Simulation summary

interstitial-site O at the 77° asymmetric boundary joining (9 -5 -4 -3) and (-3 8 -5 -7) grain surfaces in Ru (hcp), MLFF-screened site, rank 60 out of 116 counting from the most stable, areal solute concentration 1.09 atoms/nm² by RPBE (remark: not checked against measurements) -> segregation energy relative to the most stable bulk Ru site (negative = bound) -0.57 eV